DFT results

BaRh$_{2}$F$_{12}$ (P$\bar{1}$, triclinic), free-standing 2D crystal, 1L nanosheet | r2SCAN+D3(BJ) | magnetization M 0.27 Bohr magnetons per atom
ordered PtSSe$_{0.5}$Te$_{0.5}$ (P2$_{1}$/m, monoclinic), Br on the S site (Br$_{\mathrm{S}}$) (site 1 of 2), substituted fraction x = 1/8 | rev-vdW-DF2 | substitution energy 0.44 eV